First-principles data

[PBEsol] ZnTiN2 (I-42d), neutral Ti-on-Zn antisite, 40-atom cell: theoretical widest gap in the density of states around EF = 1.698 eV, theoretical E_LUMO − E_HOMO = 0.000 eV
[PET-OMAD-S (machine-learned potential)] tetragonal Y3CuZn2 (P4/mmm, tetragonal), (101) face, 13.2 Å film: E_surf = 1.24 J m-2